Computed values

Q: What does r2SCAN meta-GGA give for Ga₂AgHf (space group No. 123)?
A: The mean atomic volume is 17 A^3/atom.

Q: What does r2SCAN+rVV10 give for Bi₄ZrHf (space group No. 10)?
A: The interband ε2 at 0.5 eV is 13, the interband ε2 at 0.75 eV is 26, the interband ε2 at 1 eV is 20, the interband ε2 at 1.25 eV is 13, the interband ε2 at 1.5 eV is 20 and the interband ε2 at 2 eV is 30.

Task: estimate the r2SCAN meta-GGA result for TlBa2ReO6 (space group R-3).
Answer: valence-band hole effective mass within the ab plane 0.69 mₑ and c-axis hole effective mass 0.85 mₑ

Q: What does r2SCAN meta-GGA give for Sm₄NdN₅ (space group No. 79)?
A: The average Bader volume per Nd atom is 17.3 Å3, the average Bader volume per Sm atom is 16.4 Å3 and the average Bader volume per N atom is 16.1 Å3.

Task: estimate the r2SCAN meta-GGA result for In₄MgCa (space group No. 71).
Answer: spectral reflectance R(λ) at 450 nm 73 %, spectral reflectance R(λ) at 550 nm 70 %, spectral reflectance R(λ) at 633 nm 68 % and spectral reflectance R(λ) at 650 nm 68 %

Q: What does r2SCAN meta-GGA give for RuBi₂LaO₈ (space group No. 65)?
A: The average Bader volume per La atom is 19.0 Å3, the average Bader volume per Bi atom is 17.7 Å3, the average Bader volume per Ru atom is 9.4 Å3 and the average Bader volume per O atom is 15.0 Å3.

Q: What does r2SCAN meta-GGA give for SnAl₂Ca₅ (space group No. 140)?
A: The compression modulus is 31 GPa.

Q: What does r2SCAN+rVV10 give for Bi₅Al₄Ba₅ (space group No. 104)?
A: The occupation n_5p per Ba atom is 6.0, the occupied Ba 5p band centre relative to EF is -13.59 eV, the occupation n_3p per Al atom is 2.3, the occupation n_6s per Bi atom is 1.7, the occupied Bi 6s band centre relative to EF is -10.27 eV and the occupation n_6p per Bi atom is 4.2.

Task: estimate the r2SCAN+U result for V₂CaO₄ (space group No. 11).
Answer: elastic stiffness constant C46 -1.3 GPa

Q: What does r2SCAN meta-GGA give for Sn₅InFe₃ (space group No. 191)?
A: The unscreened plasma energy of the conduction electrons is 4.29 eV, the smallest principal Drude plasma energy ħω_p is 4.11 eV, the lowest plasmon frequency is 13.96 eV, the −ε1/ε2 at 633 nm is 0.12, the total solar absorptance of an opaque surface is 35 % and the visible light transmittance of a 10 nm film is 15 %.

Task: estimate the r2SCAN+rVV10 result for B1 RbCl.
Answer: E_hull 0.0 meV/atom, cohesive energy of the solid 3.35 eV atom⁻¹ and density 2.86 g/cm3
In experiments on it, the cohesive energy is 639 kJ/mol (heats of formation) and the density is 2800 kg/m³ (cubic, 298 K).

Q: What does r2SCAN meta-GGA give for MoLaBO₆ (space group No. 14)?
A: The occupation n_2p per B atom is 1.1, the B 2p-band center vs. VBM (occupied states) is -5.06 eV, the occupation n_2p per O atom is 4.8 and the O 2p-band center vs. VBM (occupied states) is -2.11 eV.

Task: estimate the r2SCAN meta-GGA result for AuCu₉Pd₂ (space group No. 123).
Answer: interband ε2 at 0.5 eV 46, interband ε2 at 0.75 eV 46, interband ε2 at 1 eV 36, interband ε2 at 1.25 eV 24, interband ε2 at 1.5 eV 19 and interband ε2 at 2 eV 13

Task: estimate the r2SCAN meta-GGA result for Sn₃Ca₂ (space group No. 64).
Answer: spectral reflectance R(λ) at 450 nm 58 %, spectral reflectance R(λ) at 550 nm 52 %, spectral reflectance R(λ) at 633 nm 54 % and spectral reflectance R(λ) at 650 nm 55 %

Task: estimate the r2SCAN meta-GGA result for InCu₄Sc (space group No. 216).
Answer: scandium electric field gradient (Vzz) 0.00 ×10²¹ V/m², copper electric field gradient (Vzz) -6.02 ×10²¹ V/m², quadrupole asymmetry parameter for copper 0.00, absolute value of the nuclear quadrupole coupling constant of copper 32.0 MHz, frequency of the uppermost Cu NQR line 16.0 MHz and indium electric field gradient (Vzz) 0.00 ×10²¹ V/m²

Q: What does r2SCAN+U give for Au₂NiGeO₄ (space group No. 10)?
A: The absolute value of the nuclear quadrupole coupling constant of germanium is 40.9 MHz and the frequency of the uppermost Ge NQR line is 6.59 MHz.

Task: estimate the r2SCAN meta-GGA result for SrMgSnP₂O₈ (space group No. 2).
Answer: strontium electric field gradient (Vzz) 8.56 ×10²¹ V/m², quadrupole asymmetry parameter for strontium 0.82, absolute value of the nuclear quadrupole coupling constant of strontium 63.2 MHz, frequency of the uppermost Sr NQR line 9.93 MHz, magnesium electric field gradient (Vzz) 2.17 ×10²¹ V/m² and quadrupole asymmetry parameter for magnesium 0.61

Q: What does r2SCAN meta-GGA give for GaPtLaN (space group No. 129)?
A: The compression modulus is 136 GPa.

Q: What does r2SCAN meta-GGA give for PbLa3VO8 (space group Cmcm)?
A: The conduction-band effective mass along c is 1.8 mₑ, the electron effective mass along the a axis is 4.5 mₑ and the electron effective mass along [010] is 30 mₑ.

Task: estimate the r2SCAN meta-GGA result for SnCo₂Hf₂ (space group No. 65).
Answer: free-carrier plasma frequency 3.23 eV, Fermi-surface rms average of vF 3.42 ×10⁵ m/s, resistivity–mean free path product (ρλ) 18.1 ×10⁻¹⁶ Ω m², plasma frequency along the direction where it is lowest 1.81 eV, ħω_p (max) 4.18 eV and resistivity–mean free path product along the best axis 11.8 ×10⁻¹⁶ Ω m²

Q: What does HSE06 hybrid DFT give for CsSrBrCl2 (space group P4/mmm)?
A: The calculated band gap Eg is 6.0 eV.

Q: What does r2SCAN meta-GGA give for Ta₃S₄ (space group No. 12)?
A: The net magnetization is 0.0 Bohr magnetons per atom.

Task: estimate the r2SCAN meta-GGA result for Mg3Zr2 (space group R-3m).
Answer: distance between nearest magnesium atoms 3.09 angstrom and distance between nearest zirconium atoms 3.09 angstrom

Task: estimate the r2SCAN shifted to the HSE06 gap result for In₂Ba₂O₅ (space group No. 15).
Answer: long-wavelength index of refraction 2.02, electronic contribution to the dielectric constant 4.08, refractive index at 589 nm 2.11, Δn(λ → ∞) 0.058, optical birefringence at 589 nm 0.080 and E_onset (direct absorption, α = 1/μm) 2.61 eV

Task: estimate the r2SCAN meta-GGA result for V3MoRu (space group C2/m).
Answer: modulus of rigidity 110 GPa, Young's modulus E 288 GPa, negative ratio of transverse to axial strain 0.30, density 8.51 g/cm3, incompressibility K 246 GPa and elastic anisotropy (universal index) 0.34

Task: estimate the r2SCAN meta-GGA result for RhIrZn6 (space group Pmm2).
Answer: volume-specific absorption cross-section σ_abs/V of a small sphere in H₂O (400–700 nm) 18 μm²/μm³ and volume-specific absorption cross-section σ_abs/V of a small sphere in H₂O (700–1350 nm) 5.5 μm²/μm³

Task: estimate the r2SCAN meta-GGA result for Sr3Au2 (space group R-3).
Answer: interband ε2 at 0.5 eV 55, interband ε2 at 0.75 eV 39, interband ε2 at 1 eV 33, interband ε2 at 1.25 eV 24, interband ε2 at 1.5 eV 18 and interband ε2 at 2 eV 8.3

Q: What does r2SCAN meta-GGA give for FeCrP₂ (space group No. 31)?
A: The mean atomic volume is 12 A^3/atom.

Q: What does r2SCAN+rVV10 give for Rb3Pu2HfTe6 (space group C2/m)?
A: The average Bader volume per Rb atom is 29.8 Å3, the average Bader volume per Pu atom is 24.3 Å3, the average Bader volume per Hf atom is 15.8 Å3 and the average Bader volume per Te atom is 48.0 Å3.

Task: estimate the r2SCAN shifted to the HSE06 gap result for RuTl₂Cl₂F₄ (space group No. 2).
Answer: long-wavelength index of refraction 1.91, electronic contribution to the dielectric constant 3.65, refractive index at 589 nm 1.81, Δn(λ → ∞) 0.128, optical birefringence at 589 nm 0.239 and E_onset (direct absorption, α = 1/μm) 1.79 eV

Task: estimate the r2SCAN meta-GGA result for Cu₄Nb₃Si₄ (space group No. 71).
Answer: spectral reflectance R(λ) at 450 nm 49 %, spectral reflectance R(λ) at 550 nm 50 %, spectral reflectance R(λ) at 633 nm 50 % and spectral reflectance R(λ) at 650 nm 49 %

Task: estimate the r2SCAN+U+rVV10 result for Ni5PdBr12 (space group C2/m).
Answer: Ni–Br nearest-neighbor distance 2.55 angstrom and Pd–Br nearest-neighbor distance 2.63 angstrom